crystal	space group	system	functional	remark	result	measured
Rb2Zn2AsP	P-6m2, No. 187	-	HSE06 hybrid DFT	-	computed smallest valence-to-conduction band separation at the same k-point 1.18 eV	-
CuAu-type NaBi	-	-	r2SCAN+rVV10	-	net magnetization 0.00 μB/atom	-
LiBaCoH6	Cm, No. 8	-	r2SCAN meta-GGA	-	net magnetization 0.00 μB/atom	-
barium cyanamide	R-3c, No. 167	-	r2SCAN+rVV10	-	mean atomic volume 19.6 Å3/atom	-
zirconium nitride iodide	C2/c, No. 15	-	r2SCAN+rVV10	-	net magnetization 0.00 μB/atom	-
Be(CN)2	P-43m, No. 215	-	r2SCAN meta-GGA	without LO-TO splitting	highest-frequency Γ mode without LO–TO splitting 2310 1/cm	-
Cu2ZnGa	Fm-3m, No. 225	-	DFT (PBEsol)	-	net magnetization 0.00 μB/atom	-
CsNbB2O6	Cm, No. 8	-	r2SCAN meta-GGA	without LO-TO splitting	highest-frequency Γ mode without LO–TO splitting 1370 1/cm	-
HgBr	P-3m1	-	r2SCAN+rVV10	-	formation energy per atom -0.42 eV atom⁻¹	HgBr (I4/mmm): formation enthalpy -102 kJ/mol
hafnium tritelluride	C2/m, No. 12	-	r2SCAN meta-GGA	-	solar absorptance αs (flat surface) 58 %; plasmonic quality factor −ε1/ε2 at 633 nm 0.00; R(633 nm) 40 %; light transmittance τv of a layer of thickness 10 nm under daylight illumination 52 %	-
cesium orthoarsenate	I-42m, No. 121	-	r2SCAN meta-GGA	-	formation energy per atom -1.79 eV atom⁻¹	Cs3AsO4 (phase not stated): formation enthalpy -2.1616 eV/atom (298.15 K)
Sc3AsSe2I2	Immm, No. 71	compare: mixture	BEEF-vdW	-	DFT formation energy E_form (BEEF-vdW) -1.459 eV atom⁻¹; Bayesian error estimate for the energy of formation (BEEF-vdW) 0.129 eV atom⁻¹; spread in the energy relative to the mixture of competing phases 4 meV atom⁻¹; share of ensemble functionals that energetically favor it over the mixture of competing phases 0.0 %	-